{"compound": "Al2S2Se monolayer, α-In2Se3 structure, sulfur-aluminum-selenium-aluminum-sulfur from the bottom", "system": "homogeneous switching at fixed lattice constants, s = 0 with the fourfold metal on the lower side and the sixfold on the upper, s the path length over all atoms", "method": "r2SCAN+rVV10", "remark": "not checked against measurements", "electrostatic potential step at s = 0.28 Å (vacuum above minus below) [V]": -2.16, "electrostatic potential step at s = 0.56 Å (vacuum above minus below) [V]": -2.03, "electrostatic potential step at s = 0.86 Å (vacuum above minus below) [V]": -1.85, "electrostatic potential step at s = 1.15 Å (vacuum above minus below) [V]": -1.60, "electrostatic potential step at s = 1.42 Å (vacuum above minus below) [V]": -1.30, "electrostatic potential step at s = 1.76 Å (vacuum above minus below) [V]": -0.82}